Computed values

1. FrKGaAgCl$_{6}$ in F-43m, fixed FrKScAgCl$_{6}$ cell: hybrid DFT (HSE06) calculated band gap 2.63 eV
2. TlCoCrO$_{6}$ in P312: DFT-PBEsol calculated band gap 0.00 eV
3. PbCdSn$_{2}$Se$_{4}$ in P2: DFT-PBEsol calculated band gap 0.00 eV
4. CaScSb$_{2}$ in I4/mmm, +1.2% isotropic strain within the (001) plane: hybrid DFT (HSE06) calculated band gap 0.00 eV
5. Ti2Si2CrC5 in P3m1: hybrid DFT (HSE06) calculated band gap 0.93 eV
6. CsGaSe$_{2}$ in Immm, pressure: 8 GPa: hybrid DFT (HSE06) calculated band gap 2.76 eV
7. Sb$_{4}$TeSe$_{3}$Cl$_{4}$ in P3m1, -2.4% isotropic strain within the (0001) plane: TASK calculated band gap 2.03 eV
8. Tl2TeS4 in C2/m: MN12-SX calculated band gap 1.17 eV
9. HgCN$_{2}$ in P2$_{1}$/c, -1.5% biaxial strain parallel to (001), zero out-of-plane strain: hybrid DFT (HSE06) calculated band gap 3.02 eV
10. ordered Ge$_{0.25}$Sn$_{0.75}$S$_{1.25}$Te$_{0.75}$ in P3m1, fixed ZrSn$_{3}$S$_{5}$Te$_{3}$ cell: HSE06+D3(BJ) calculated band gap 0.00 eV
11. A15 V3Pd in Pm-3n, +3.6% shear strain between [110] and [001]: hybrid DFT (HSE06) calculated band gap 0.00 eV [expt.: unstrained V3Pd (A15, Pm-3n): band gap = 0 eV (a metal, no gap)]
12. Cu4IrNiAl6 in P4mm, on the lattice of Ru4IrNiAl6: hybrid DFT (HSE06) calculated band gap 0.00 eV